Formula  Symmetry  System  Method  Density of states within about 0.2 eV of the Fermi energy [states/eV per atom]
C2 Nb1 Si1  P63mc  at 5 GPa  DFT (r2SCAN)  0.378